First-principles data

TiCoIrAl (F-43m) by r2SCAN meta-GGA => maximum spin moment within an atomic sphere 1.42 μB